Computed values

When one He atom captured by the Os monovacancy in AlOs (Pm-3m, no. 221) (helium with 8 Al and 6 Os in its coordination shell) is calculated with RPBE on rescaled r²SCAN geometries (remark: not checked against measurements), the interstitial He–vacancy binding energy without zero-point correction (positive = attractive) is 3.38 eV and the He–vacancy binding energy (relative to interstitial He, positive for attraction, with r2SCAN ZPE correction) is 3.39 eV.